Calculated properties

At the ωB97M-V/C-PCM//B3LYP-D4 level, the wet-etch step in which HF in water breaks the Ti-O bond of the TiO₂ cluster model Ti(OH)₃-OTi(OH)₃ (explicit solvation by 2 further H2O, 1 mol dm⁻³ etchant, mechanism in which the metal first coordinates the new ligand) (remark: this method missed its lab check; the change with temperature is unreliable; the metal has fewer neighbors than in many solids, so may react far more easily than its film; the metal may hold too few waters; ωB97M-V's barriers on metals are below measured ones; forms with a further bridge, which can be much lower, were left out) shows a log10 of the Eyring rate per bond in s⁻¹ (80 °C, 1 mol/L of etchant) of 3.4.

According to hybrid DFT (HSE06), the beryllium–sulfur complex (Be_Ga–S_O) in monoclinic Ga₂O₃ (most stable geometry for each charge state) (remark: not checked against measurements) has a transition level above valence band (+1/-1) of 2.09 eV, a pressure coefficient of the transition level's height above the valence band (+1/-1) of 4 meV/GPa and a pressure coefficient of the transition level's depth below the conduction band (+1/-1) of 43 meV/GPa.